Formula  Space group  Theory  Result
MgGeS2  P6_3mc  SCAN+rVV10  hole mass (harmonic mean over directions) 0.872 m_e
Pt8Pd2ZnHg  I4/mmm  HSE  formation energy -0.13 eV/atom